| Compound | Space group | Case | Functional | Remark | E_f [eV] |
|---|---|---|---|---|---|
| β-Fe2BaS4 | - | neutral Ba vacancy defect (Vac_Ba), 28-atom host supercell, chemical potentials taken from the elemental phases | DFT-PBE | - | 5.5 |
| GeSi9 | Cm, monoclinic | neutral Si vacancy defect (Vac_Si) (site 5 of 9), Si-rich limit, 30-atom supercell | DFT-PBE | doubtful: it includes the strain energy of another functional's geometry | 3.5 |
| Al5P2As3 | R3m | neutral As vacancy (site 3 of 3), 40-atom cell, from the pure elements | SevenNet-l3i5 (machine-learned potential) | - | 3.7 |
| B20 nickel monosilicide | - | neutral interstitial N atom (N_i), Ni-rich limit, 32-atom supercell | PET-OMat-S (machine-learned potential) | - | 1.2 |
| In2CuAgS4 | I-4, tetragonal | neutral Ag-on-Cu antisite defect (Ag_Cu), 32-atom host supercell, chemical potentials taken from the elemental phases | DFT-PBE | - | 0.3 |
| AlGa3P4 | Pmm2, orthorhombic | neutral Ga self-interstitial (Ga_i), 32-atom host supercell, chemical potentials taken from the elemental phases | DFT-PBE | doubtful: it includes the strain energy of another functional's geometry | 4.0 |
| SnGeSi | Pm, monoclinic | neutral Sn-on-Si antisite defect (Sn_Si) (next to 2 Ge, 1 Si and 1 Sn), 24-atom host supercell, chemical potentials taken from the elemental phases | DFT (LDA) | doubtful: it includes the strain energy of another functional's geometry | -0.2 |
| AlSnN2H | P-6m2 | neutral Sn-on-Al antisite, 30-atom cell, from the pure elements | PET-OMat-S (machine-learned potential) | - | 2.6 |
| YLa3O6 | P3m1, trigonal | neutral O vacancy defect (Vac_O) (site 4 of 6), 30-atom host supercell, chemical potentials taken from the elemental phases | DFT-PBE | - | 6.3 |
| Al3Ga2ScN6 | Cm, monoclinic | neutral N vacancy defect (Vac_N) (site 3 of 6), 36-atom host supercell, chemical potentials taken from the elemental phases | DFT-PBEsol | - | 5.0 |
| Ge3Si3N8 | P-6, hexagonal | neutral Ge-on-Si antisite defect (Ge_Si), 28-atom host supercell, chemical potentials taken from the elemental phases | DFT (LDA) | doubtful: it includes the strain energy of another functional's geometry | 2.5 |
| Sn4Si3GeO16 | Imm2, orthorhombic | neutral O vacancy defect (Vac_O) (site 5 of 8), 24-atom host supercell, chemical potentials taken from the elemental phases | DFT (LDA) | doubtful: it includes the strain energy of another functional's geometry | 4.5 |